Computed values

compound & system & theory & remark & result \\
\hline
clean CoSi2(111) surface with Si–Co–Si trilayer termination & surface Si atom (bonded to 4 Co and 2 Si, and to Ru of the adsorbate; 1.5 Å below the adsorbate-free surface's top heavy atom) beside reacted RuO4 (split into O3Ru (on Co and Si) and O (on Co and Si)), coverage 0.91 per nm² & RPBE ΔSCF on r²SCAN+rVV10 geometries & its lab check passed, but had no case like this; other products may be lower & EB(Si 2p3/2) (EF = 0, calibrated to one experimental line) 99.68 eV; Si 2p3/2 binding energy shift relative to the substrate peak 0.18 eV \\
bare silicon (111) in the adatom and rest-atom (2×2) reconstruction & surface Si atom (bonded to 4 Si; 2.1 Å below the adsorbate-free surface's top heavy atom; one of 2 alike) beside reacted HF (split into F (on Si) and H (on Si)), coverage 0.65 per nm² & PBEsol ΔSCF on r²SCAN+rVV10 geometries & the real surface's full reconstruction is left out; other products may be lower & Si 2p3/2 core ionization energy (relative to the vacuum level of the surface with no adsorbate, calibrated using one experimental peak) 104.09 eV; Si 2p3/2 binding energy shift relative to the substrate peak -0.14 eV \\
bare GaAs(110) & Si atom (bonded to H and 3 N) of intact adsorbed SiH(NMe2)3, coverage 0.74 per nm² & r²SCAN ΔSCF on r²SCAN+rVV10 geometries & its lab check passed, but had no case like this & Si 2p3/2 core ionization energy (relative to the vacuum level of the surface with no adsorbate, calibrated using one experimental peak) 106.75 eV \\
adsorbate-free β-Si3N4(0001) & surface Si atom (bonded to 3 N, and to Cl of the adsorbate; 0.2 Å below the adsorbate-free surface's top heavy atom) beside reacted SiHCl3 (split into Cl2HSi (on N and Si) and Cl (on Si)), coverage 0.67 per nm² & PBEsol ΔSCF on r²SCAN+rVV10 geometries & its lab check passed, but had no case like this; the surface is metastable, as it has a lower form; other products may be lower & Si 2p3/2 core ionization energy (relative to the vacuum level of the surface with no adsorbate, calibrated using one experimental peak) 107.80 eV; Si 2p3/2 binding energy shift relative to the substrate peak 1.07 eV \\
pristine (010) facet of Pnma NiSi (smallest lattice constant b) & surface Si atom (bonded to 4 Ni and Si, and to O of the adsorbate; 0.1 Å above the adsorbate-free surface's top heavy atom) beside intact adsorbed HCHO, coverage 0.89 per nm² & r²SCAN ΔSCF on r²SCAN+rVV10 geometries & its lab check passed, but had no case like this; the thin slab distorts; the surface is metastable, as it has a lower form & EB(Si 2p3/2) (EF = 0, calibrated to one experimental line) 99.74 eV; Si 2p3/2 binding energy shift relative to the substrate peak 0.18 eV; initial-state Si 2p3/2 chemical shift referenced to the substrate signal -0.01 eV; Si 2p3/2 XPS shift due to final-state effects, measured from the substrate's own peak 0.19 eV \\
clean TiN(100) & Si atom (bonded to 4 O, and to N of the surface) of intact adsorbed Si(OEt)4, coverage 0.86 per nm² & RPBE ΔSCF on r²SCAN+rVV10 geometries & its lab check passed, but had no case like this; the hole is probably overscreened in this small cell & EB(Si 2p3/2) (EF = 0, calibrated to one experimental line) 102.91 eV \\
clean p(2×2)-reconstructed Si0.5Ge0.5(100) surface with asymmetric dimers & Si atom (bonded to 3 Cl and Si) of intact adsorbed Si2Cl6, coverage 0.82 per nm² & r²SCAN ΔSCF on r²SCAN+rVV10 geometries & its lab check passed, but had no case like this; one random arrangement of the alloy; at best metastable, as a reacted form is lower & Si 2p3/2 core ionization energy (relative to the vacuum level of the surface with no adsorbate, calibrated using one experimental peak) 106.84 eV; Si 2p3/2 binding energy shift relative to the substrate peak 2.63 eV; initial-state Si 2p3/2 chemical shift referenced to the substrate signal 1.68 eV; Si 2p3/2 XPS shift due to final-state effects, measured from the substrate's own peak 0.95 eV \\
bare m-ZrO2(-111) surface & Si atom (bonded to 2 H and 2 N, and to O of the surface) of intact adsorbed SiH2(NEt2)2, coverage 0.75 per nm² & HSE06 ΔSCF on r²SCAN+rVV10 geometries & its lab check passed, but had no case like this & Si 2p3/2 core ionization energy (relative to the vacuum level of the surface with no adsorbate, calibrated using one experimental peak) 106.15 eV \\
hydroxylated α-Al2O3(0001), with 15.3 bridging OH per nm² & Si atom (in a molecule with no bond to the surface; bonded to 3 O and C) of intact adsorbed (3-aminopropyl)triethoxysilane, coverage 0.73 per nm² & r²SCAN ΔSCF on r²SCAN+rVV10 geometries & its lab check passed, but had no case like this & Si 2p3/2 core ionization energy (relative to the vacuum level of the surface with no adsorbate, calibrated using one experimental peak) 106.68 eV \\
p(2×1)-O/W(110) (0.5 ML, threefold hollow) & Si atom (in C3H9Si; bonded to 3 C, and to O of the surface) of the adsorbed product of the step SiMe3(NMe2) → SiMe3* + NMe2*, coverage 0.88 per nm² & RPBE ΔSCF on r²SCAN+rVV10 geometries & its lab check passed, but had no case like this; the product may have lower forms & EB(Si 2p3/2) (EF = 0, calibrated to one experimental line) 101.19 eV \\
amorphous SiO2 bearing 2.1 trimethylsiloxy (OSiMe3) groups and 2.1 OH per nm² & surface Si atom (bonded to O and 2 C, and to O of the adsorbate; 1.7 Å below the adsorbate-free surface's top heavy atom) beside reacted butanal (turned into C5H11O (with CH3 from the slab, on Si)), coverage 0.69 per nm² & HSE06 ΔSCF on r²SCAN+rVV10 geometries & its lab check passed, but had no case like this; one small patch, and a learned potential made the glass; the surface is metastable, as it has a lower form; other products may be lower & Si 2p3/2 core ionization energy (relative to the vacuum level of the surface with no adsorbate, calibrated using one experimental peak) 106.21 eV; Si 2p3/2 binding energy shift relative to the substrate peak -2.21 eV \\
GaN(10-10) with one OH adsorbed at each top-layer Ga site and one H at each top-layer N site & Si atom (in C3H9Si; bonded to 3 C, and to O of the surface) of reacted SiMe3Cl (split into C3H10OSi (with OH from the slab, with no bond to the surface) and Cl (on Ga)), coverage 1.01 per nm² & PBEsol ΔSCF on r²SCAN+rVV10 geometries & its lab check passed, but had no case like this; other products may be lower & Si 2p3/2 core ionization energy (relative to the vacuum level of the surface with no adsorbate, calibrated using one experimental peak) 105.24 eV \\
bare Co(0001) & Si atom (bonded to 3 H and N, and to 3 Co of the surface; one of 2 alike) of intact adsorbed trisilylamine, coverage 1.19 per nm² & r²SCAN ΔSCF on r²SCAN+rVV10 geometries & its lab check passed, but had no case like this; at best metastable, as a reacted form is lower & EB(Si 2p3/2) (EF = 0, calibrated to one experimental line) 100.46 eV \\
bare TiSi2 (001) substrate (C54 phase) & surface Si atom (bonded to 3 Si and 4 Ti, and to C of the adsorbate; level with the adsorbate-free surface's top heavy atom) beside intact adsorbed HCHO, coverage 0.64 per nm² & PBEsol ΔSCF on r²SCAN+rVV10 geometries & its lab check passed, but had no case like this; the thin slab distorts; the surface is metastable, as it has a lower form & EB(Si 2p3/2) (EF = 0, calibrated to one experimental line) 99.45 eV; Si 2p3/2 binding energy shift relative to the substrate peak 0.29 eV \\
Ge(100)-(2×1), with one SH and one H on each dimer, and every SH on the same side of the row & Si atom (in SiH3; bonded to 3 H, and to S of the surface) of the adsorbed product of the step S-H* + SiH3(NiPr2) → S-SiH3* + HNiPr2, coverage 0.78 per nm² & PBEsol ΔSCF on r²SCAN+rVV10 geometries & its lab check passed, but had no case like this; the product may have lower forms & Si 2p3/2 core ionization energy (relative to the vacuum level of the surface with no adsorbate, calibrated using one experimental peak) 105.61 eV \\
pristine Ir(111) & Si atom (in C4H12N2Si; bonded to 2 N, and to 2 Ir of the surface) of reacted SiH2(NMe2)2 (split into C4H12N2Si (on Ir) and 2 × H (on Ir)), coverage 0.98 per nm² & RPBE ΔSCF on r²SCAN+rVV10 geometries & its lab check passed, but had no case like this; other products may be lower & EB(Si 2p3/2) (EF = 0, calibrated to one experimental line) 99.97 eV \\